## reaction Ru(PhEt)(chd)* + O* → Ru(cyclo[C(CHCH3)CHCHCHCHCH])(chd)* + OH* on Ru(10-11), PhEt: ethylbenzene, chd: 1,3-cyclohexadiene
rev-vdW-DF2 results
remark: this method puts whole depositions too far uphill
reaction energy (each species adsorbed separately): -2.88 eV

## loss of one H atom from adsorbed CH$_3$CNHCH to the Rh(111) surface, leaving CH$_3$CNHC* and H*
RPBE//rev-vdW-DF2 results
remark: not checked against measurements
reaction energy (each species adsorbed separately): 0.19 eV

## CH$_3$NC(a) → CH$_2$NC(a) + H(a) on the Si-terminated (110) face of Mo$_5$Si$_3$
optB88-vdW//rev-vdW-DF2 results
remark: not checked against measurements
reaction energy (each species adsorbed separately): 0.05 eV

## loss of one O atom from adsorbed CH$_3$N(CH$_3$)CH$_2$C(CH$_3$)(O)O to the Cu(111) surface, leaving CH$_3$N(CH$_3$)CH$_2$C(CH$_3$)O* and O*
rev-vdW-DF2 results
remark: not checked against measurements
reaction energy (each species adsorbed separately): 0.45 eV

## amorphous MoO$_3$ with 4.1 OH/nm² (model of the native oxide on Mo), reaction C3H9OSi* + H* → C3H10OSi at a full inhibitor layer of (dimethylamino)trimethylsilane (bound by SiMe3(NMe2) + H* → SiC3H9* + C2H7N; 2.7 per nm²), surface cell area 1.46 nm²
HSE06-D3(BJ)//r2SCAN+rVV10 results
remark: r2SCAN+rVV10 missed its lab check on layers' densities and losses; one patch of a glass that a learned potential made
reaction energy (to the adsorbed products): 0.25 eV
reaction energy (to the separated products): 0.83 eV
desorption energy of the gaseous product: 0.58 eV

## Ti$_5$Si$_3$(0001), Si/Ti-terminated: C$_2$H$_4$* → 2 CH$_2$*
optB88-vdW//rev-vdW-DF2 results
remark: not checked against measurements; the program warned about an electronic state; its magnetic state may differ from rev-vdW-DF2's
reaction energy (each species adsorbed separately): -0.42 eV

## surface reaction Al(C$_2$H$_5$)$_2$* + TiCl$_4$* ⟶ Al(C$_2$H$_5$)$_2$Cl* + TiCl$_3$* on the Al-terminated Al$_3$Ti(110) slab
optB88-vdW//rev-vdW-DF2 results
remark: this method puts whole depositions too far uphill
reaction energy (each species adsorbed separately): 0.37 eV

## bond cleavage in Ta(NH$_2$)I* yielding Ta(NH$_2$)* + I* on ε-TaN(10-11) terminated by N atoms
r2SCAN+rVV10//rev-vdW-DF2 results
remark: this method puts whole depositions too far uphill
reaction energy (each species adsorbed separately): 0.02 eV

## SiO$_2$ in the amorphous state, reaction Si-O + HBr → Si-Br + H-O of one molecule with one Si-O bond, for one 1.62 Å Si–O bond selected for low product energy, attacked Si coordinated by 4 O, leaving O by 2 Si, Si–O–Si angle 143°
rev-vdW-DF2 on r2SCAN+rVV10 geometries results
remark: the same calculation in r2SCAN+rVV10 missed its lab check on reaction energies; a learned potential made the glass
reaction energy (from the free gas and the empty glass, negative if favourable): -0.20 eV

## CH$_3$CHCH* dissociation to CH$_3$CCH* and H* on the Mo/N termination of β-Mo$_2$N(001)
rev-vdW-DF2 results
remark: not checked against measurements
reaction energy (each species adsorbed separately): -0.12 eV

## dissociation of adsorbed CH$_3$N(CH$_3$)CH$_2$CHN(CH$_3$)CH$_3$ into adsorbed CH$_3$N(CH$_3$)CH$_2$CHN(CH$_2$)CH$_3$ and H on the Al/Co-terminated CoAl(110) surface
optB88-vdW//rev-vdW-DF2 results
remark: not checked against measurements
reaction energy (each species adsorbed separately): -0.48 eV

## amorphous TiO2 with 4.1 OH per nm², reaction [C2H5O]* + Hf(NMe2)4 → NMe2* + [C2H5O]Hf(NMe2)3 (Hf(NMe2)4 = tetrakis(dimethylamido)hafnium) at a full inhibitor layer of ethanol (bound by EtOH + OH* → C2H5O* + H2O; 4.1 per nm²), less one molecule per cell,, 1.46 nm² cell
r2SCAN+rVV10 results
remark: not checked against measurements; in the adsorbed product the ligand only bridges to the surface; one patch of a glass that a learned potential made
reaction energy (from the separated reactants to the adsorbed products): -1.63 eV

## reaction MoHCp(CO)3* + O* → MoH(cyclo[CCHCHCHCH])(CO)3* + OH* on Mo(110)
r2SCAN+rVV10//rev-vdW-DF2 results
remark: this method puts whole depositions too far uphill
reaction energy (each species adsorbed separately): 1.07 eV

## clean Re(0001), etch step CCl4(g) → CCl3 (on 2 Re) + Cl (on 3 Re), where the CCl3 is held only through its Cl, with no bond from its C to the surface (CCl4 breaking its C-Cl bond), 1.05 nm² supercell
rev-vdW-DF2//r2SCAN+rVV10 results
remark: not checked against measurements; a far lower form of the product probably exists
reaction energy (from the separated reactants to the product): -2.02 eV

## Co(CO)(NO)* fragmentation step giving Co(CO)* + NO* on a CoSi(100) slab with an Co/Si mixed termination
RPBE//rev-vdW-DF2 results
remark: this method puts whole depositions too far uphill
reaction energy (each species adsorbed separately): 0.47 eV

## reaction Al(N(CH3)2)(dmap)* → Al(N(CH3)2)* + dmap* on Al/Ni-terminated NiAl(110), dmap: 1-dimethylamino-2-propoxide
r2SCAN+rVV10//rev-vdW-DF2 results
remark: this method puts whole depositions too far uphill
reaction energy (each species adsorbed separately): 1.16 eV

## conversion of IrF$_6$* + SiCl$_3$* into IrF$_5$* + SiCl$_3$F* on the Si-terminated IrSi(011) slab (bulk cell with b < a < c)
r2SCAN+rVV10//rev-vdW-DF2 results
remark: this method puts whole depositions too far uphill
reaction energy (each species adsorbed separately): -1.23 eV

## non-crystalline Si$_3$N$_4$ with 4.3 surface NH$_2$ and 4.3 surface NH per square nanometer, reaction N-H* + Hf(MeCp)2Me(OMe) → N-Hf(MeCp)2(OMe)* + CH4 (Hf(MeCp)2Me(OMe) = methoxo(methyl)bis(methylcyclopentadienyl)hafnium), surface cell area 1.16 nm²
rev-vdW-DF2//r2SCAN+rVV10 results
remark: not checked against measurements; its edge-sharing tetrahedra may be unusually reactive; one patch of a glass that a learned potential made; the slab has a lower form
reaction energy (from the separated reactants to the adsorbed products): -1.97 eV
reaction energy (from the separated reactants to the separated products): -1.82 eV
desorption energy of the gaseous product: 0.15 eV

## reaction cyclo[CH(Si)CHCHCHCH]* → (Cp)* + Si* on Si-terminated Mo3Si(110)
optB88-vdW//rev-vdW-DF2 results
remark: not checked against measurements
reaction energy (each species adsorbed separately): -0.33 eV

## otherwise H-passivated Si(001)-2×1 surface with Ge as the topmost atomic layer, reaction Cl* + H* → HCl(g) (recombinative desorption) with one atom from each of two neighbouring top atoms that aren't dimerised (GeH-Cl and GeH-H), 2.36 nm² supercell
r2SCAN+rVV10 results
remark: not checked against measurements
reaction energy (to the separated products): 0.47 eV

## Si(100)-(2×1), with one H on each dimer atom, reaction Si-H* + Mo(PhEt)2 → Si-Mo(PhEt)(PhEt·H)* (Mo(PhEt)2 = bis(ethylbenzene)molybdenum), 1.18 nm² cell
HSE06-D3(BJ)//r2SCAN+rVV10 results
remark: not checked against measurements; a structure isn't fully relaxed
reaction energy (from the separated reactants to the adsorbed products): -0.17 eV

## amorphous SiO2 with one OH group to six Si (modelled as Si36O75H6), reaction Si-OH + H2 → Si-H + H2O of one molecule with one Si-OH bond, at one 1.61 Å bond picked as typical, with the attacked Si bonded to 4 O, and the leaving O to 1 H and 1 Si at an angle of 127° to the bond
rev-vdW-DF2 on r2SCAN+rVV10 geometries results
remark: the same calculation in r2SCAN+rVV10 missed its lab check on reaction energies; the glass is a bond-switching model
reaction energy (from the free gas and the empty glass, with the by-product removed to the gas, negative if favourable): 1.10 eV

## the reaction IrCl(CO)3* + AlH2* → Ir(CO)3* + AlH2Cl* on Al/Ir-terminated IrAl(110)
rev-vdW-DF2 results
remark: this method puts whole depositions too far uphill; a bond is so stretched that an adsorbate may be little more than its pieces
reaction energy (each species adsorbed separately): -1.41 eV

## the reaction Al(CH3)3* + WOCl4* → Al(CH3)3Cl* + WOCl3* on W(110)
r2SCAN+rVV10//rev-vdW-DF2 results
remark: this method puts whole depositions too far uphill; a bond is so stretched that an adsorbate may be little more than its pieces
reaction energy (each species adsorbed separately): -1.27 eV

## the reaction Al(CH3CH(CH2)CH3)2(acac)* → Al(CH3CH(CH2)CH3)2* + acac* on Al-terminated θ-CuAl2(001), acac: acetylacetonate
RPBE//rev-vdW-DF2 results
remark: this method puts whole depositions too far uphill; the surface itself rearranges
reaction energy (each species adsorbed separately): 0.11 eV

## HfSiO$_4$ in the amorphous state, reaction Hf-O + H2 → Hf-H + H-O of one molecule with one Hf-O bond, lowest among the bonds of this kind examined
rev-vdW-DF2 on r2SCAN+rVV10 geometries results
remark: the same calculation in r2SCAN+rVV10 missed its lab check on reaction energies; a learned potential made the glass; the search is unsure in glasses with a metal; the attacked bond doesn't fully break
reaction energy (from the free gas and the empty glass, negative if favourable): 0.23 eV

## SiH$_2$Cl$_2$* decomposition to SiH$_2$Cl* + Cl* over Ni/Si-terminated NiSi(111) with 2.6 atoms/nm² of predeposited silicon, supercell area of 1.16 nm²
optB88-vdW//rev-vdW-DF2 results
remark: not checked against measurements
reaction energy (each species adsorbed separately): -0.68 eV

## the reaction CO2* → CO* + O* on Si-terminated CoSi2(111)
rev-vdW-DF2 results
remark: not checked against measurements
reaction energy (each species adsorbed separately): -0.21 eV

## the reaction Ir(EtCp)* → Ir(cyclo[C(CHCH3)CHCHCHCH])* + H* on Ir(111)
rev-vdW-DF2 results
remark: this method puts whole depositions too far uphill
reaction energy (each species adsorbed separately): 0.16 eV

## amorphous HfO$_2$ with 6.7 OH/nm², reaction Hf(NMe2)4 → HfC8H24N4(H)* (in which the surface's O-H bond parts, with what it took from the surface in brackets; Hf(NMe2)4 = tetrakis(dimethylamido)hafnium) at a full inhibitor layer of pivalic acid (bound by tBuCOOH + OH* → C5H9O2* + H2O; 3.3 per nm²), less one molecule per cell,, surface cell area 1.19 nm²
optB88-vdW//r2SCAN+rVV10 results
remark: not checked against measurements; a product has no bond to the surface, and might desorb; one patch of a glass that a learned potential made
reaction energy (from the separated reactants to the adsorbed products): -1.06 eV

## rutile-type GeO$_2$(110) fluorinated to 5.6 terminal F and 5.6 bridging F per square nanometer, etch step *GeF + *O + HF(g) + H2O(g) → *GeF-F + *O-H + H2O(g) (HF splitting its H-F bond over GeF and O, with H2O as the proton's relay), 1.07 nm² supercell
ωB97M-V//r2SCAN+rVV10 results
remark: not checked against measurements; other bonds change too; sensitive to the slab's thickness
reaction energy (from the separated reactants to the separated products): 1.11 eV
reaction energy (from the separated reactants to the adsorbed products, before desorption): 1.03 eV
desorption energy of the gaseous product: 0.08 eV

## decomposition of COH* to CO* and H* on the Sc/Si-terminated (010) surface of ScSi indexed with c < a < b
RPBE//rev-vdW-DF2 results
remark: not checked against measurements; the program warned about an electronic state
reaction energy (each species adsorbed separately): -1.55 eV